Computed values

Calculations on trigonal InGa2AlP4 (P3m1) with PBE0 yield a calculated energy band gap of 2.6 eV.
With PBEsol, we obtain for orthorhombic Sc2Co2MnRuGe4 (C222) (remark: not the ground state) a lowest optical phonon frequency at Γ (imaginary shown as negative) of 54.89 1/cm.